Simulation summary

BEEF-vdW run on RbHS [Cmc21], at 3 GPa finished: relative enthalpy ΔH vs. the Cmcm polymorph = 13.60 meV atom⁻¹